compound	system	functional	remark	ground-state q_Bader(Mo) [e]	q_Bader(Mo) with the core hole (hole charge included) [e]
Mo(110), with half a layer of O in threefold hollows (2×1)	surface Mo atom (bonded to H, O and 10 Mo; 1.1 Å below the adsorbate-free surface's top heavy atom) beside intact adsorbed SiH4, coverage 0.89 per nm²	r2SCAN on r2SCAN+rVV10 geometries	at best metastable, as a reacted form is lower	0.42	-0.02